At the RPBE level, C diffusion along the coincidence interface of Cu(001) with TiN(001) (surface cell ratio 13:9, misorientation 33.7°, ε1 = 1.5% and ε2 = 1.5% in TiN) (remark: the same calculation in r2SCAN missed its lab check; an idealized interface) shows a ΔE_sub of C relative to the most stable C state there of 0.04 eV and an excess energy of C on an interstitial site over the most favorable C configuration there of 0.00 eV.
At the DFT-r2SCAN level, C diffusion along the Σ11 (332)[1-10] symmetric tilt grain boundary in bcc Mo (remark: this method missed its lab check) shows a ΔE_sub of C relative to the most stable C state there of 2.14 eV and an excess energy of C on an interstitial site over the most favorable C configuration there of 0.00 eV.